Calculated properties

Crystal; Case; Functional; Remark; Result
an N dangling bond (backed by two Al and one Ga) with S in place of the N near the interface of SiO2 on the polar faces of Al0.25Ga0.75N; 1.0 Å into the Al0.25Ga0.75N from interface 2, the N face, (000-1), of Al0.25Ga0.75N against SiO2; HISS; "one site in one model; the same calculation in HSE06 missed its lab check"; transition level above valence band of Al0.25Ga0.75N (+1/0) 0.24 eV
Si substituting for the Ga of a Ga dangling bond with three N back-bonds near the interface of Si3N4 on the polar faces of Al0.25Ga0.75N; 0.6 Å inside Al0.25Ga0.75N from interface 1, where its (0001) metal face meets Si3N4; DFT (r2SCAN); "one site in one model; the same calculation in HSE06 missed its lab check"; transition level above valence band of Al0.25Ga0.75N (+1/0) 1.97 eV
N-on-O substitution close to the Al2O3/Al0.25Ga0.75N(0001) heterointerface; Al2O3/Al0.25Ga0.75N interface #2 (N-polar, (000-1)), 1.7 Å on the amorphous Al2O3 side, bonded to 3 Al; HISS; "one site in one model; the defect moves or rebonds away from this site; the same calculation in HSE06 missed its lab check"; transition level above valence band of Al0.25Ga0.75N (0/-1) 1.84 eV